DFT results

HSE12 gives the (110) surface of Cu3GeO4 [Pmn21] (8.3 Å film) a maximum atom-resolved spin moment of 0.609 μ_B.

LDA gives phosphorus replacing oxygen in rhombohedral lanthanum gallium oxide (4.17% P doping) a net spin magnetic moment per cell of 1 μ_B and a maximum atom-resolved spin moment of 0.224 μ_B.

PBEsol+DMFT gives lead replacing tin in Ag2MnSnS4 [#121] (substitution level 1/4) a largest long-lived d-shell local moment in the paramagnetic state of 4.404 μ_B and a highest instantaneous on-site magnetic moment of the d electrons of 4.458 μ_B.

HSE06 predicts that the (10-10) surface of BaPt3 [R-3m] (7.9 Å film) (remark: doubtful) has a density of states within about 0.2 eV of the Fermi energy of 0.455 states/eV per atom.

HSE06 gives NaAcPo2 [#166] a computed Eg of 2.04 eV.

rVV10 gives a free-standing 2D crystal of O3-cobalt(IV) oxide (2L) an E_vac − EF of 7.83 eV.

MACE-MPA-0 (machine-learned potential) predicts that CoGa2Al6 [#71] has a lowest zone-center optical phonon frequency (negative if imaginary) of 88.64 1/cm.

Measurements on Ga2Se3 (Cc) find a band gap of 1.98 eV (β, 300 K, indirect, optical absorption). HSE06 predicts that β-gallium sesquiselenide has a computed maximum gap around the Fermi energy of 2.129 eV and a computed HOMO-LUMO gap of 2.129 eV.

HSE06 predicts that Au3Ag3In2 [#47] has a volume per atom of 18.6 Å³ per atom.

r2SCAN gives zinc replacing aluminum in MnAl2Si [#194] (substitution level 1/16) a lattice constant a of 3.963 angstrom, a cell length c of 7.970 angstrom, a mean dopant–neighbour distance over the 11 closest atoms of 2.649 angstrom and a per-atom volume change ΔV/V0 of -0.028 %.

HSE06 gives the (001) surface of Y5GeTe4 [I4/m] (9.0 Å film) an E_vac − EF of 2.88 eV.

rev-vdW-DF2 gives Se3S [#1] a CBM effective mass of 0.77 m_e.

PBEsol gives a neutral aluminum-on-gallium antisite defect (site 2 of 2) in InGa4AlN6 [#146] (24-atom supercell, elemental reference states) an E_f of -1.78 eV.

r2SCAN gives phosphorus replacing arsenic in Y4AsTe3 [#65] (substitution level 1/4) a density of states within about 0.4 eV of the Fermi energy of 0.426 states/eV per atom.

r2SCAN predicts that a neutral carbon-site vacancy (next to 6 Ta) in ZrTaC2 [#166] (cell size N_atoms = 32) has a density of states within about 0.4 eV of the Fermi energy of 0.257 states/eV per atom.

PET-OMat-S (machine-learned potential) predicts that a neutral antimony self-interstitial in In3AlP2Sb2 [#42] (32-atom supercell, elemental reference states) has an E_f of 2.26 eV.

HISS gives CrMn2Si [#225] (remark: doubtful) a computed Eg of 0.43 eV.

r2SCAN gives a neutral copper-on-lithium antisite defect in LiSr2CuO4 [#123] (32-atom supercell, elemental reference states) an E_f of 1.90 eV.

PET-OMAD-S (machine-learned potential) predicts that the (001) surface of WPt8 [I4/mmm] (5.8 Å film) has a specific surface energy of 2.43 J/m².

TM predicts that a neutral V interstitial in Ta2VO6 [P-31m] (27-atom cell, from the pure elements) (remark: doubtful: the cell isn't fully relaxed) has an E_f of 0.70 eV.

PBEsol predicts that the (100) surface of GdScGe [I4/mmm] (8.4 Å film) has a computed Eg of 0.00 eV.

r²SCAN+D3(BJ) predicts that TiNb2Mo3(010) [#38] (4.6 Å thick film) has a density of states within about 0.2 eV of the Fermi energy of 1.247 states/eV per atom.

PBEsol predicts that MnFe4PtNi4 [#99] has a bulk elastic modulus of 202 GPa.

HSE06 gives TiAu4(101) [#87] (10.1 Å thick film) a density of states within about 0.2 eV of the Fermi energy of 0.413 states/eV per atom.